Simulation summary

With MACE-MPA-0 (machine-learned potential), we obtain for HfW₃C₄ (C2/m, #12) (remark: without LO-TO splitting) an ω_max(Γ) of 616 cm-1. Calculations on SrCu₂Se₂ (P3̄m1, #164) with GGA-PBEsol (remark: without LO-TO splitting) yield an ω_max(Γ) of 190 cm-1. With SevenNet-0 (machine-learned potential), we obtain for CdZn₃Se₂Te₂ (P3m1, #156) (remark: without LO-TO splitting) an ω_max(Γ) of 195 cm-1. Calculations on LaTl₅Te₄ (C2/m, #12) with GGA-PBEsol (remark: without LO-TO splitting) yield an ω_max(Γ) of 128 cm-1. Calculations on ordered Ta₀.₅Nb₀.₅P (Pc, #7) with MACE-MPA-0 (machine-learned potential) (remark: without LO-TO splitting) yield an ω_max(Γ) of 309 cm-1. With MACE-MPA-0 (machine-learned potential), we obtain for Cs2AgCl (Cmcm) (remark: without LO-TO splitting) an ω_max(Γ) of 111 cm-1. Calculations on SrNiSiN (P4/nmm) with SevenNet-0 (machine-learned potential) (remark: doubtful: it relaxed to a cell whose proportions differ from the given one's by over 8%; without LO-TO splitting) yield an ω_max(Γ) of 749 cm-1. Calculations on TiTaMnIr (F4̄3m, #216) with SevenNet-l3i5 (machine-learned potential) (remark: without LO-TO splitting) yield an ω_max(Γ) of 177 cm-1.